DFT results

r2SCAN predicts that HfZrO₄ (space group Cmmm) has an isotropic shear modulus μ (Hill approximation) of 105.3 GPa, a polycrystalline Young's modulus (Hill) of 273.2 GPa, a Poisson's ratio (Voigt–Reuss–Hill average) of 0.297, a polycrystalline longitudinal elastic wave velocity vl of 7.064 km s⁻¹ and a S-wave velocity of the polycrystalline material of 3.796 km s⁻¹.

r2SCAN+D3(BJ) gives C₈H₆Se₂ (space group P2₁/c) an isotropic shear modulus μ (Hill approximation) of 3.74 GPa, a polycrystalline Young's modulus (Hill) of 10.09 GPa and a Poisson's ratio (Voigt–Reuss–Hill average) of 0.351.

SevenNet-l3i5 (machine-learned potential) predicts that Os2BC (space group P-6m2) has an isotropic shear modulus μ (Hill approximation) of 98.28 GPa, a polycrystalline Young's modulus (Hill) of 270.9 GPa, a stiffness matrix element C11 of 467.6 GPa, a stiffness matrix element C12 of 288.1 GPa, a stiffness matrix element C13 of 304.9 GPa and a stiffness matrix element C33 of 668.6 GPa.

SG4 predicts that Ag₃AsSe₄ (space group P4̄3m) has an isotropic shear modulus μ (Hill approximation) of 9.44 GPa, a polycrystalline Young's modulus (Hill) of 26.84 GPa, a stiffness matrix element C11 of 63.18 GPa, a stiffness matrix element C12 of 53.50 GPa, a stiffness matrix element C44 of 14.73 GPa and a Poisson's ratio (Voigt–Reuss–Hill average) of 0.421.